Simulation summary

| formula | symmetry | theory | remark | enthalpy of mixing ΔH$_{mix}$ from the P3m1 end members InAlN$_2$ and ScAlN$_2$ [meV atom⁻¹] |
|---|---|---|---|---|
| ScIn$_2$Al$_3$N$_6$ | P31m, trigonal | LAK | doubtful: it includes the strain energy of another functional's geometry | -3.122 |